DFT results

- FeAlTiO5 (Cmc2_1): r2SCAN+U maximum local magnetic moment 3.88 μB, saturation magnetization 0.00 T, min(E_non-FM) − EFM -95 meV per magnetic atom
- CaGaC3 (P6/mmm): r²SCAN K0 116 GPa
- LiMnN2 (I-42d): r²SCAN average volume per atom 10.7 Å³/atom
- MnFeNi2B3(101) slab (Pnma): r²SCAN surface formation energy 2.50 J/m^2
- Nb4MoBe2Si (I4/mcm): r²SCAN total magnetic moment per atom 0.00 μB per atom
- BaPt3Ge2 (P6/mmm): r²SCAN average volume per atom 19.7 Å³/atom
- Be2NOF5 (P3): HSE theoretical Eg 4.35 eV
- HgGa2SiAs4 (I-4): HSE theoretical lowest direct bandgap 0.69 eV, bandgap calculated with spin–orbit coupling (SOC) 0.56 eV
- CsLaTe2(0001) slab (R-3m): r2SCAN+rVV10 surface formation energy 0.42 J/m^2
- Mg2SbN3(112) slab (Imm2): r²SCAN (remark: may be polar) surface formation energy 1.78 J/m^2
- FeNiPt (Imm2): GGA-PBEsol phonon contribution to the resistivity at T = 300 K along the best-conducting axis 3.83 uOhm cm, average current spin polarisation with electron–phonon scattering alone 81 %, absolute value of the average spin polarisation of the phonon-limited current 81 %, maximum current spin polarization in any direction (electron–phonon scattering only) 90 %
- ErCuO2 (P2/c): r2SCAN+U (remark: 4f levels left out) theoretical Eg 2.33 eV
- Ca4MgRu (F-43m): r²SCAN ⟨ε2^inter⟩ (λ = 800–2500 nm) 43.6, mean absorption cross section per unit volume of a small sphere in water at wavelengths from 700 to 1350 nm 5.2 μm² per μm³, mean absorption cross section per unit volume of a small sphere in water at wavelengths from 400 to 700 nm 32.6 μm² per μm³
- Ga5As5H5I2BrCl2 (P3m1), gap: HSE06, wavelength: 589, thickness: 500: HSE06 (with r2SCAN's spin-orbit coupling added) bandgap calculated with spin–orbit coupling (SOC) 0.93 eV, theoretical direct–fundamental bandgap difference ΔEg with spin-orbit coupling (SOC) 0.00 eV
- BeIBr (Pna2_1): HSE06+D3 average volume per atom 29.6 Å³/atom
- TiNiSb2(20-21) slab (P-3m1), no spin: GGA-PBEsol work function 4.75 eV
- Cs4AgPO4 (P2_1/c), carriers: holes: HSE06 with spin-orbit coupling where it matters, at 300 K HSE06 hole DOS mass 3.92 m_e
- La2AgSi3 (P-6m2): r²SCAN average volume per atom 22.8 Å³/atom
- BeScTiBO6 (R3), temperature: 300, grain: 20: Boltzmann equation in PET-MAD, on a structure that the potential relaxed and DFT didn't MLIP-BTE fraction of phonon thermal conductivity arising from intermode tunneling at 300 K 3.68 %, 4ph share of the total scattering rate of heat-carrying phonons at 300 K (phonon BTE with an ML potential) 3.7 %, phonon mean free path at 50% cumulative lattice thermal conductivity at 300 K (BTE, machine-learning potential) 24.2 nm, lattice contribution to the a-axis thermal conductivity at 300 K (MLFF + BTE) 10.58 W/mK, bb component of the lattice thermal conductivity tensor at 300 K (BTE with MLIP force constants) 10.58 W/mK, lattice thermal conductivity κL in the c direction at 300 K from the phonon BTE with a machine learning interatomic potential 8.80 W/mK
- Cs12Li5AuTa6O24 (Cm): r2SCANh theoretical Eg 4.84 eV
- LiHfFeAs (F-43m): r2SCAN+rVV10 ρ 10.07 g/cc, energy relative to competing phases 416 meV/atom, cohesive energy Ec 4.39 eV per atom
- CsSn3Sb3 (Pnma), temperature: 300: Boltzmann equation in r2SCAN average κL at 300 K (BTE, r2SCAN) 0.87 W/mK, minimum principal component of κph(300 K) from the BTE at the r²SCAN level 0.20 W/mK, r2SCAN Boltzmann-transport lattice thermal conductivity anisotropy (highest/lowest direction) at 300 K 9.84, mean phonon Γ/ω at 300 K (r2SCAN BTE) 1.38 %, relative coherence contribution to the lattice thermal conductivity at 300 K (BTE, r2SCAN) 6.80 %
- GdTiMoO6 (P2_1/m): r2SCAN+U maximum local magnetic moment 6.87 μB, saturation magnetization 0.00 T, min(E_non-FM) − EFM -9 meV per magnetic atom
- YMgScS4 (Imma): r2SCAN with the gap of HSE06, with independent particles imaginary part of the film's refractive index at 193 nm 1.33, n_film(193 nm) 2.53